DFT results

Calculations on Si substitutional at the Mo site of freestanding single-layer 2H-MoS₂ with rev-vdW-DF2 (remark: not checked against measurements) yield a formation energy when neutral (from diamond-structure Si and bcc Mo) of 4.21 eV. With rev-vdW-DF2, we obtain for vanadium on W's site in free-standing monolayer WS2 (2H) under 4% biaxial tension (remark: a lower bound, as the guest's own compounds aren't counted; not checked against measurements) a formation energy when neutral (W-rich, with V from bcc V) of -0.20 eV and a formation energy when neutral (S-rich, with V from bcc V) of -2.55 eV. With rev-vdW-DF2, we obtain for Nb_W in freestanding 1L WSe₂ (2H phase, biaxial strain ε = −2%) (remark: depends on the cell's size; a carrier spreads over the cell; not checked against measurements) a formation energy when neutral (from bcc Nb and bcc W) of -0.69 eV.